First-principles data

According to transition-state theory on rev-vdW-DF2//r2SCAN+rVV10, the reaction O-[C3H9Si]* + Ru(acac)3 → O-Ru(acac)2* + [C3H9Si]acac (Ru(acac)3 = tris(acetylacetonato)ruthenium) at a full inhibitor layer of (dimethylamino)trimethylsilane (bound by SiMe3(NMe2) + H* → SiC3H9* + C2H7N; 2.8 per nm²) on amorphous SiO2 with 4.1 OH per nm² (1.45 nm² cell, gas at 10 Pa) (remark: not checked against measurements; crowded by its periodic images; from a constrained structure, not a true saddle; one patch of a glass that a learned potential made; the final products' energy is unknown; the slab has a lower form; with estimated vibrations) has a log10 of the net rate per site in s⁻¹, ignoring competing reactions (150 °C) of -48.7, a log10 of the net rate per site in s⁻¹, ignoring competing reactions (250 °C) of -40.4 and a log10 of the net rate per site in s⁻¹, ignoring competing reactions (350 °C) of -34.7. At the transition-state theory on rev-vdW-DF2//r2SCAN+rVV10 level, the reaction Hf(NMe2)4 → C8H23HfN4* + H* (by C-H scission; Hf(NMe2)4 = tetrakis(dimethylamido)hafnium) at a full inhibitor layer of acetylacetone (enol) (bound by Hacac → C5H7O2* + ½ H2; 2.7 per nm²), less one molecule per cell, on bare W(110) surface (1.48 nm² cell, gas at 10 Pa) (remark: not checked against measurements; assumes that the H is carried off; with estimated vibrations) shows a log10 of the net rate per site in s⁻¹, ignoring competing reactions (150 °C) of -1.5, a log10 of the net rate per site in s⁻¹, ignoring competing reactions (250 °C) of -2.5 and a log10 of the net rate per site in s⁻¹, ignoring competing reactions (350 °C) of -3.2. At the transition-state theory on rev-vdW-DF2//r2SCAN+rVV10 level, the reaction O-[C2H5]* + MoCl5 → O-MoCl4* + [C2H5]Cl at a full inhibitor layer of iodoethane (bound by EtI + H* → C2H5* + HI; 4.5 per nm²) on amorphous Al2O3 with 7.2 OH per nm² (1.11 nm² cell, gas at 10 Pa) (remark: not checked against measurements; from a constrained structure, not a true saddle; one patch of a glass that a learned potential made; the slab has a lower form; with estimated vibrations) shows a log10 of the net rate per site in s⁻¹, ignoring competing reactions (250 °C) of -20.1, a log10 of the net rate per site in s⁻¹, ignoring competing reactions (400 °C) of -16.2 and a log10 of the net rate per site in s⁻¹, ignoring competing reactions (550 °C) of -13.7. According to transition-state theory on rev-vdW-DF2//r2SCAN+rVV10, the reaction O-[C3H9Si]* + Hf(NMe2)4 → O-Hf(NMe2)3* + [C3H9Si]NMe2 (Hf(NMe2)4 = tetrakis(dimethylamido)hafnium) at a full inhibitor layer of hexamethyldisilazane (bound by SiMe3(NHSiMe3) + H* → SiC3H9* + SiC3H11N; 2.5 per nm²) on amorphous HfO2 with 6.7 OH/nm² (1.19 nm² cell, gas at 10 Pa) (remark: not checked against measurements; an unconfirmed saddle; one patch of a glass that a learned potential made; other bonds change too; with estimated vibrations) has a log10 of the net rate per site in s⁻¹, ignoring competing reactions (150 °C) of -22.8, a log10 of the net rate per site in s⁻¹, ignoring competing reactions (250 °C) of -20.0 and a log10 of the net rate per site in s⁻¹, ignoring competing reactions (350 °C) of -18.1.